{"formula": "gaseous Rh(MeCp)(CO)", "case": "name: carbonyl(methylcyclopentadienyl)rhodium", "xc": "ωB97M-V//ωB97X-D3(BJ)", "remark": "a ground state's spin is unsure", "Rh 4d share of the orbital emptied by vertical ionization [%]": 50, "C 2p share of the orbital emptied by vertical ionization [%]": 43, "O 2p share of the orbital emptied by vertical ionization [%]": 4, "root-mean-square radius of the orbital emptied by vertical ionization [Å]": 1.8}
{"formula": "gaseous Rh(PF3)", "case": "name: (trifluorophosphine)rhodium", "xc": "ωB97M-V//ωB97X-D3(BJ)", "Rh 4d share of the orbital emptied by vertical ionization [%]": 62, "Rh 5s share of the orbital emptied by vertical ionization [%]": 22, "P 3s share of the orbital emptied by vertical ionization [%]": 6, "P 3p share of the orbital emptied by vertical ionization [%]": 5, "root-mean-square radius of the orbital emptied by vertical ionization [Å]": 1.5}
{"formula": "gaseous Rh(CO)2(NO)", "case": "name: dicarbonyl(nitrosyl)rhodium", "xc": "ωB97M-V//ωB97X-D3(BJ)", "Rh 4d share of the orbital emptied by vertical ionization [%]": 81, "Rh 5s share of the orbital emptied by vertical ionization [%]": 14, "root-mean-square radius of the orbital emptied by vertical ionization [Å]": 1.2}
{"formula": "gaseous RhFCl", "case": "name: chlorofluororhodium", "xc": "ωB97M-V//ωB97X-D3(BJ)", "Rh 4d share of the orbital emptied by vertical ionization [%]": 100, "root-mean-square radius of the orbital emptied by vertical ionization [Å]": 0.9}